Calculated properties

AgCuZnSiSe4 (I-4) was studied in HSE03+SOC, where its elastic constant C$_{13}$ equals 48.94 GPa, its elastic constant C$_{33}$ equals 80.69 GPa, its elastic constant C$_{44}$ equals 30.41 GPa, its VRH Poisson's ratio equals 0.326, its longitudinal sound velocity v$_{l}$ (polycrystalline) equals 4.162 km/s and its S-wave velocity of the polycrystalline material equals 2.114 km/s.